First-principles data

Compound; Space group; System; Theory; Remark; Highest Γ-point phonon frequency [1/cm]
KLiAu2S2; Amm2, no. 38; (001)-plane biaxial strain: +1.6%, cell clamped out of plane; PET-MAD-S 1.6+D3(BJ) (machine-learned potential); without LO-TO splitting; 336
RuRhPtNi; Pmmm, no. 47; -; SevenNet-0 (machine-learned potential); without LO-TO splitting; 204
MgSnCSe; R3m, no. 160; under uniaxial strain of -0.8% in the [11-20] direction; MACE-MPA-0 (machine-learned potential); without LO-TO splitting; 584
Sn3C2Ge; Imm2, no. 44; -; PET-OMat-S (machine-learned potential); without LO-TO splitting; 535
TlCaF3; Pm-3m; -; DFT-LDA; without LO-TO splitting; 466
Mg3ZnS4; Pm-3m, no. 221; -; DFT (PBE); without LO-TO splitting; 299
Zn5Ga3; R-3m, no. 166; -; PET-OMAD-S (machine-learned potential); without LO-TO splitting; 217
NbPt3; Pm-3m, no. 221; -; DFT (PBEsol); without LO-TO splitting; 171